Computed values

Task: estimate the PBE0 result for Ga_Sn in Ge1 Mg2 O8 Sn2 (#12) (substitution level 1/4).
Answer: calculated gap between filled and empty levels 2.822 eV, net spin moment of the cell 1 μB and largest spin moment on one atom 0.782 μB

Task: estimate the DFT (PBEsol) result for Al_Ga in Ga4 Sb2 Sn1 Te1 (#121) (substitution level 1/16).
Answer: calculated gap between filled and empty levels 0.026 eV

Q: What does r2SCAN+rVV10 give for Pb_Ga (site 1 of 2) in Al1 Ga2 In3 N6 (#146) (substitution level 1/4)?
A: The calculated gap between filled and empty levels is 0.000 eV.

Q: What does optB88-vdW give for a neutral Sb-on-In antisite in In2SbBi (P-4m2) (32-atom cell)?
A: The calculated gap between filled and empty levels is 0.000 eV.

Task: estimate the hybrid DFT (HSE06) result for neutral V_As (site 1 of 5) in Al2 As5 Ga6 P3 (#6) (32-atom simulation cell).
Answer: calculated gap between filled and empty levels 0.000 eV

Task: estimate the DFT (LDA) result for Bi_Po in Fr1 Li1 Po2 Zn1 (#119) (substitution level 1/10).
Answer: calculated gap between filled and empty levels 0.000 eV

Q: What does hybrid DFT (HSE06) give for neutral I_i in Co1 I4 Rb2 (#11) (28-atom simulation cell)?
A: The calculated gap between filled and empty levels is 1.238 eV, the net spin moment of the cell is 11 μB and the largest spin moment on one atom is 2.574 μB.

Q: What does DFT (r2SCAN) give for C_N (site 4 of 4) in Ga1 In5 N6 (#146) (substitution level 1/12)?
A: The calculated gap between filled and empty levels is 0.000 eV.

Q: What does PBEsol+SOC give for Pb substituting for Bi in a sheet of MgZnBi (1 in 8)?
A: The calculated gap between filled and empty levels is 0.000 eV.

Task: estimate the DFT (r2SCAN) result for Pb substituting for In (site 6 of 8) in In4NP3 (R3m) (4.17% Pb).
Answer: calculated gap between filled and empty levels 0.000 eV

Q: What does DSH give for neutral V_Mg in Cd2 Mg1 Se4 Zn1 (#111) (32-atom simulation cell)?
A: The calculated gap between filled and empty levels is 0.000 eV.

Task: estimate the DD-r2SCANH result for Sb_S (site 1 of 2) in S1 Te1 Zn2 (#160) (substitution level 1/8).
Answer: calculated gap between filled and empty levels 0.000 eV